DFT results

HSE06//r2SCAN+rVV10 run on Si(100)(2×1)-H, one H atop each dimer atom, surface area of 1.18 nm² per cell finished: E_VBM − E_vac for the upper half of the slab = -5.46 eV, E_LUMO − E_vac for the upper half of the slab = -3.59 eV
rev-vdW-DF2 run on reaction Al(CH3)2Cl* → Al(CH3)2* + Cl* on Al-terminated θ-CuAl2(001) precovered with 2.2 acac per nm², 1.83 nm² cell, acac: acetylacetonate (remark: this method missed its lab check on clean surfaces' barriers; the layer has a lower arrangement that the search missed; the saddle has no imaginary mode on a rigid slab; the surface itself rearranges; it binds differently on the clean surface; the clean surface's cell may differ in width) finished: transition-state destabilization relative to the clean surface, both energies referenced to the gas (positive = less stable) = 0.19 eV
DFT-HSE06 run on N dangling bond with three Ga back bonds close to the interface of Al₂SiO₅ on (0001) GaN, 1.0 Å into the GaN from interface 2, the N face, (000-1), of GaN against Al2SiO5, total charge 0, reaction: N• + H2 → N-H + H (remark: one path at one site in one model; not checked against measurements) finished: initial-state energy on the reaction path, measured from the bare neutral dangling bond and isolated H₂ = 0.19 eV, saddle-point energy relative to the neutral dangling bond and H₂ at infinite separation = 0.43 eV, relative energy of the final state (zero: separated neutral dangling bond and H₂ gas molecule) = -0.24 eV, ΔE of reaction, isolated reactants to isolated products = -0.33 eV
LAK on r2SCAN geometries run on amorphous mixed oxide of indium, gallium and zinc in the atomic proportions 3:1:2, O atom (bonded to 2 In and 1 Ga; 2.77 Å from the defect) at an O vacancy holding one H (charge -1; as H on metal; the missing O was bonded to 3 In; nearest metals In at 1.5 Å, In at 2.2 Å, Ga at 2.5 Å, In at 2.7 Å and In at 3.5 Å) (remark: such values missed their lab check; a learned potential made the glass; it may ionize in a larger cell; metals trap two of the electrons, and in HSE06 such forms are almost never as stable as charge +1; includes a lasting rearrangement of the glass) finished: oxygen-17 quadrupolar coupling C_Q = 4.55 MHz